{"compound": "InK4Br2Cl3", "space_group": "C2/m, monoclinic", "method": "DFT (LDA)", "remark": "doubtful: it includes the strain energy of another functional's geometry", "ΔE_mix vs. I4/m K4InBr5 and I4/m K4InCl5 [meV per atom]": 6.527}
{"compound": "InK4BrCl4", "space_group": "Cm, monoclinic", "method": "SCAN+rVV10", "remark": "doubtful: it includes the strain energy of another functional's geometry", "ΔE_mix vs. I4/m K4InBr5 and I4/m K4InCl5 [meV per atom]": 4.144}
{"compound": "InK4Br4Cl", "space_group": "I4/m, tetragonal", "method": "r²SCAN+D3(BJ)", "remark": "doubtful: it includes the strain energy of another functional's geometry", "ΔE_mix vs. I4/m K4InBr5 and I4/m K4InCl5 [meV per atom]": 4.456}